{"formula": "Cs2LiCeBr6", "sg": "Fm-3m", "xc": "r2SCAN+U", "volume [Å³ per atom]": 36}